Calculated properties

| Crystal | System | Functional | Remark | Result |
|---|---|---|---|---|
| monolayer WSe₂ | one impact of a neutral 25 eV Xe atom, normal incidence, impact parameter 0.51 Å to a topmost Se and 1.48 Å to W at 1.7 Å below the top, T = 0 K | r2SCAN molecular dynamics | one trajectory, not a mean | kinetic energy of all atoms neither sputtered nor reflected at the end of the run (563 fs) 5.42 eV; change in potential energy ΔU at the end of the trajectory, t = 563 fs 13.75 eV; energy transferred to the surrounding solid, modelled by damping, over the full 563 fs trajectory 3.69 eV |
| pristine amorphous InGaZnO₄ surface | one impact of a neutral 35 eV Ar atom, incidence along the surface normal, lateral distance 0.86 Å to the O atom 2.0 Å below the top and 1.02 Å to the Zn atom 2.0 Å below the top, slab temperature 0 K | r2SCAN molecular dynamics | one trajectory, not a mean; a learned potential made the glass | kinetic energy of all atoms neither sputtered nor reflected at the end of the run (296 fs) 11.52 eV; change in potential energy ΔU at the end of the trajectory, t = 296 fs 15.51 eV; energy transferred to the surrounding solid, modelled by damping, over the full 296 fs trajectory 6.88 eV |